Within LDA on PBEsol geometries, randomly placed F atoms on Mo sites in Mo [Im3̄m] (N_defects/N_sites = 12.0/100) (remark: the lattice partly rebuilt itself on relaxing) is found to have a density of states at the Fermi level of 0.65 states/(eV atom).
A free-standing 0.62 nm thick (110) film of CoSi [P2₁3] (12 atomic planes, Si termination top and bottom (termination plane 0.58 Å above the next Co/Si plane), top face covered by 3.7 O/nm² in an ordered layer) was studied in PBEsol on rescaled r2SCAN geometries (remark: functionals differ widely on its moments), where its density of states at the Fermi level (per atom of the conductor) equals 0.742 states/(eV atom).
Within PBEsol + non-self-consistent spin-orbit coupling on rescaled r2SCAN geometries, a free-standing 0.8 nm thick (100) film of AuAl2 [Fm-3m] (5 atomic layers, both faces Al-terminated) is found to have a density of states at the Fermi level of 0.565 states/(eV atom).
A free-standing 0.87 nm diameter [2-1-10] nanowire of Ti [P63/mmc] (10 atoms per repeat) was studied in r²SCAN (remark: magnetic here, unlike the bulk, perhaps spuriously; functionals differ widely on its moments; a lower magnetic state may have been missed), where its density of states at the Fermi level equals 0.900 states/(eV atom).
Within PBEsol + non-self-consistent spin-orbit coupling on rescaled r2SCAN geometries, a free-standing 2.96 nm thick (110) film of Rh [Fm3̄m] (22-layer slab) (remark: functionals differ widely on its moments) is found to have a density of states at the Fermi level of 1.37 states/(eV atom).
A free-standing 1.05 nm thick (10-11) film of Re [P6₃/mmc] (10 atomic planes, both surfaces ending in Re 0.35 Å above the adjacent plane as cut) was studied in PBEsol on rescaled r2SCAN geometries, where its density of states at the Fermi level equals 0.865 states/(eV atom).
Randomly placed Ni atoms on Ru sites in Ru [P6₃/mmc] (N_defects/N_sites = 3.1/100) was studied in PBEsol, where its density of states at the Fermi level equals 0.88 states/(eV atom).
Within r2SCAN on PBEsol geometries, randomly placed interstitial B atoms in Al₃Sc [Pm3̄m] (N_defects/N_sites = 5.8/100) is found to have a density of states at the Fermi level of 0.33 states/(eV atom).
Within r²SCAN, a free-standing 1.27 nm thick (110) film of Al3Zr [I4/mmm] (D023 structure, 9 atomic layers, both faces Al-terminated) is found to have a density of states at the Fermi level of 0.265 states/(eV atom).
Within RPBE on rescaled r2SCAN geometries, a free-standing 1.19 nm thick (001) film of Mo₂N [I4₁/amd] (18-layer slab) is found to have a density of states at the Fermi level of 0.632 states/(eV atom).
Randomly placed Al atoms on Si sites in CoSi₂ [Fm3̄m] (5.8 defects per 100 lattice sites, i.e. 9% of the Si sublattice) was studied in LDA on PBEsol geometries, where its density of states at the Fermi level equals 0.40 states/(eV atom).
A free-standing 1.83 nm thick (101) film of Al₃Ti [I4/mmm] (Al3Ti-type (D022), 21 atomic planes, Al termination on both sides, truncated 0.87 Å above the next Al layer) was studied in r²SCAN, where its density of states at the Fermi level equals 0.365 states/(eV atom).
Within PBEsol, amorphous Ti45Si30O25 (melt-quenched) (remark: a learned potential made the glass) is found to have a density of states at the Fermi level of 0.58 states/(eV atom).
Within PBEsol on rescaled r2SCAN geometries, a free-standing 0.63 nm thick (100) film of Cu3Al [Pmmn] (with the a axis shorter than b, 3 atomic layers) is found to have a density of states at the Fermi level of 0.387 states/(eV atom).
A free-standing 1.17 nm thick (001) film of TaAs [I4₁md] (asymmetric slab of 8 atomic layers, ordered N adlayer (8.4 atoms/nm²) on the Ta-terminated top surface) was studied in RPBE on rescaled r2SCAN geometries, where its density of states at the Fermi level (per atom of the conductor) equals 0.432 states/(eV atom).
Within r2SCAN on PBEsol geometries, randomly placed Hf atoms on Ti sites in TiSi2 [Fddd] (24.8 per 100 lattice sites, or 74% of the Ti sites) is found to have a density of states at the Fermi level of 0.31 states/(eV atom).
A free-standing 1.15 nm diameter [100] nanowire of OsSi [Pm3̄m] (24 atoms/cell, cell formula Os₁₂Si₁₂) was studied in r²SCAN (remark: magnetic here, unlike the bulk, perhaps spuriously; another spin state competes; another spin state is nearly tied, and may conduct very differently), where its density of states at the Fermi level equals 0.550 states/(eV atom).
Randomly placed Ir atoms on Al sites in Al [Fm-3m] (2.9 per 100 lattice sites) was studied in PBEsol, where its density of states at the Fermi level equals 0.39 states/(eV atom).
Within PBEsol, a-Ti₆₀Si₁₅O₂₅ (rapidly cooled from the liquid state) (remark: a learned potential made the glass) is found to have a density of states at the Fermi level of 0.71 states/(eV atom).
Within r²SCAN, a free-standing 1.1 nm thick (100) film of TaN [Fm-3m] (5 atomic layers) is found to have a density of states at the Fermi level of 0.498 states/(eV atom).
Within r²SCAN, a free-standing 0.65 nm thick (110) film of Ru2Al3 [I4/mmm] (3 atomic layers) is found to have a density of states at the Fermi level of 0.536 states/(eV atom).
A free-standing 0.98 nm thick (0001) film of Ta₂N [P3̄m1] (6-atomic-layer slab, Ta-terminated on both sides, unrelaxed spacing of 1.26 Å to the subsurface N layer) was studied in RPBE on rescaled r2SCAN geometries, where its density of states at the Fermi level equals 0.406 states/(eV atom).
Within PBEsol + non-self-consistent spin-orbit coupling on rescaled r2SCAN geometries, a free-standing 0.45 nm diameter [001] nanowire of Pt2Si [I4/mmm] (6 atoms per repeat, as Pt4Si2) (remark: partly reconstructed from the ideal cut) is found to have a density of states at the Fermi level (broadened, with the Fermi level inside its gap) of 0.568 states/(eV atom).
A free-standing 1.18 nm thick (001) film of W₂N [I4₁/amd] (18-atomic-layer slab, W-terminated on both sides, unrelaxed spacing of 0.14 Å to the subsurface N layer) was studied in RPBE on rescaled r2SCAN geometries, where its density of states at the Fermi level equals 0.626 states/(eV atom).
A free-standing 0.46 nm thick (100) film of Nb₃Al [Pm3̄n] (3-layer slab, Al/Nb-terminated on both sides) was studied in RPBE on rescaled r2SCAN geometries (remark: functionals differ widely on its moments), where its density of states at the Fermi level equals 1.35 states/(eV atom).
Within PBEsol, randomly placed Mo atoms on Cu sites in Cu [Fm3̄m] (c = 5.8/100 per lattice site, FM starting guess) (remark: relaxed without spin) is found to have a density of states at the Fermi level of 0.42 states/(eV atom).
Within LDA on PBEsol geometries, randomly placed Ag atoms on Al sites in NiAl [Pm-3m] (11.8 per 100 lattice sites, or 24% of the Al sites) is found to have a density of states at the Fermi level of 0.48 states/(eV atom).
a-Ta₅₄Si₃₆N₁₀ (rapidly cooled from the liquid state) was studied in PBEsol (remark: a learned potential made the glass), where its density of states at the Fermi level equals 0.48 states/(eV atom).
Randomly placed S atoms on W sites in W [Im3̄m] (N_defects/N_sites = 6.0/100) was studied in PBEsol (remark: not fully relaxed), where its density of states at the Fermi level equals 0.47 states/(eV atom).
A free-standing 3.14 nm thick (001) film of IrSi [Pnma] (40 atomic layers, both faces Si-terminated and cut 0.89 Å above the next Ir layer) was studied in PBEsol on rescaled r2SCAN geometries, where its density of states at the Fermi level equals 0.389 states/(eV atom).
A free-standing 1.83 nm diameter [110] nanowire of RuAl [Pm3̄m] (84 atoms/cell, cell formula Al₄₂Ru₄₂) was studied in r²SCAN (remark: magnetic here, unlike the bulk, perhaps spuriously; functionals differ widely on its moments), where its density of states at the Fermi level equals 0.695 states/(eV atom).
Within PBEsol, a-Mo₄₈N₁₂O₄₀ (rapidly cooled from the liquid state) (remark: a learned potential made the glass) is found to have a density of states at the Fermi level of 0.44 states/(eV atom).